First-principles data

With vdW-DF2, we obtain for Au2Ag7Ga2 (C2/m) a DOS near EF (about ±0.4 eV) of 0.266 states/eV per atom.

Calculations on Y2IrGa (P4/mmm) with PBEsol yield a DOS near EF (about ±0.4 eV) of 0.521 states/eV per atom.

Calculations on Ag4ZnCdGe2Se6Te2 (Pm) with PBEsol yield a DOS near EF (about ±0.4 eV) of 0.299 states/eV per atom and a mixing enthalpy with respect to Amm2 Ag2ZnGeSe3Te and Amm2 Ag2CdGeSe3Te of 1.275 meV per atom.

Calculations on BaScAs (P4/nmm) with TM yield a DOS near EF (about ±0.4 eV) of 1.032 states/eV per atom.

Calculations on RuCo3Si8 (Fmmm) with LDA yield a DOS near EF (about ±0.4 eV) of 0.442 states/eV per atom.

With rVV10, we obtain for Ta2PdS6 (C2/m) a DOS near EF (about ±0.4 eV) of 0.130 states/eV per atom.

With LDA, we obtain for the point defect Co_Ni (next to 1 Ti and 7 Zn) in TiNi3Zn2 (P-3m1) (16.7% Co) a DOS near EF (about ±0.4 eV) of 0.696 states/eV per atom.

With HISS, we obtain for the point defect In_Ni in beta-nickel monoaluminide (1 in 16) a DOS near EF (about ±0.4 eV) of 0.252 states/eV per atom.

Calculations on the point defect Ge_Si in Pd5SnSi (P4/mmm) (1 in 4) with r²SCAN yield a DOS near EF (about ±0.4 eV) of 0.200 states/eV per atom.

Calculations on Nb2AlW12 (I4/m) with r²SCAN yield a DOS near EF (about ±0.4 eV) of 0.551 states/eV per atom and a mixing enthalpy with respect to I4/m AlW4 and I4/m NbW4 of 26.80 meV per atom.

Calculations on Nb2PtAl3 (P63/mmc) with BEEF-vdW yield a DOS near EF (about ±0.4 eV) of 0.435 states/eV per atom.

With r²SCAN, we obtain for Ga substituting for Al (12-fold site) in ZrCu4Al8 (C2/m) (1 in 16) a DOS near EF (about ±0.4 eV) of 0.312 states/eV per atom.

With HSE06, we obtain for Fe4Al3B2 (P4/mmm) a DOS near EF (about ±0.4 eV) of 0.165 states/eV per atom.

Calculations on the point defect Vac_O (q = 0) (next to 1 Co and 2 Mn) in a sheet of Mn2CoO6 (27-atom cell) with PBEsol (remark: not the ground state) yield a DOS near EF (about ±0.4 eV) of 0.455 states/eV per atom, a DOS spin polarization near EF of -22.92 %, a total spin magnetic moment of the cell of 20.96 μB and a maximum atom-resolved spin moment of 2.565 μB.

With LDA, we obtain for the point defect Fe_Ta (q = 0) in Ta4FeP (P4/mcc) (24-atom cell) a DOS near EF (about ±0.4 eV) of 0.869 states/eV per atom, a DOS spin polarization near EF of -2.99 %, a total spin magnetic moment of the cell of 1.081 μB and a maximum atom-resolved spin moment of 1.457 μB.

Calculations on the point defect Vac_Pd (q = 0) (site 2 of 5) in YTi3Pd12 (P4/mmm) (32-atom cell) with PBEsol yield a DOS near EF (about ±0.4 eV) of 0.243 states/eV per atom.

With HSE06, we obtain for the point defect Cu_Si (q = 0) in tricopper silicide (Pmmn) (32-atom cell) a DOS near EF (about ±0.4 eV) of 0.223 states/eV per atom.

Calculations on In5Te2Se2S (R3m) with r2SCAN+D4+SOC yield a DOS near EF (about ±0.4 eV) of 0.370 states/eV per atom.

With MS1, we obtain for the point defect Ge_Cr in cubic Laves phase NbCr2 (1 in 16) a DOS near EF (about ±0.4 eV) of 0.885 states/eV per atom.

Calculations on the point defect In_Si (site 1 of 2) in HfWSi2C4 (P3m1) (1 in 8) with optB88-vdW yield a DOS near EF (about ±0.4 eV) of 0.350 states/eV per atom.

With r²SCAN, we obtain for the point defect Pb_In in Ca2Zn2In (P4/mbm) (1 in 6) a DOS near EF (about ±0.4 eV) of 0.544 states/eV per atom.

Calculations on Ti3WCo2 (P4/mmm) with r2SCAN+rVV10 yield a DOS near EF (about ±0.4 eV) of 0.881 states/eV per atom.

Calculations on the point defect Na_Sr in LiSr3IrO6 (R-3c) (1 in 12) with r²SCAN (remark: doubtful: the cells may differ in a second way, such as a distortion that only some of them made, so their differences needn't come from the stated change) yield a DOS near EF (about ±0.4 eV) of 0.267 states/eV per atom and a DOS spin polarization near EF of -93.60 %.

Calculations on the point defect H_i (q = 0) in Ga3S4 (I41/amd) (28-atom cell) with r²SCAN yield a DOS near EF (about ±0.4 eV) of 0.220 states/eV per atom.